Q: What does HSE06 ΔSCF on r²SCAN geometries give for an In atom (neighbours O at 2.04, 2.11, 2.13, 2.16 and 2.20 Å; nearest metal In at 3.18 Å) in amorphous InGaZnO4 of low density (4.75 g/cm³) (defect-free, quenched sample 6) (remark: not checked against measurements; a learned potential made the glass)?
A: The In 3d BE shift vs. mean In BE of the defect-free film is -0.05 eV.